Simulation summary

Compound  Symmetry  Method  Result
Ca4Rh  I4_1/amd  r2SCAN  interband ε2 (0.5 eV) 61; interband ε2 (0.75 eV) 60; interband ε2 (1 eV) 31; interband ε2 (1.25 eV) 16; interband ε2 (1.5 eV) 10; interband ε2 (2 eV) 6.2
Mn2Pd4AlSn  R-3m  r2SCAN  interband ε2 (0.5 eV) 97; interband ε2 (0.75 eV) 33; interband ε2 (1 eV) 17; interband ε2 (1.25 eV) 9.8; interband ε2 (1.5 eV) 8.3; interband ε2 (2 eV) 7.1
Ba2Ag7Zn2  C2/m  r2SCAN  interband ε2 (3 eV) 4.5; interband ε2 (5 eV) 4.2
CaGeBi  Cmcm  r²SCAN+rVV10  interband ε2 (0.5 eV) 62; interband ε2 (0.75 eV) 52; interband ε2 (1 eV) 48; interband ε2 (1.25 eV) 30; interband ε2 (1.5 eV) 25; interband ε2 (2 eV) 13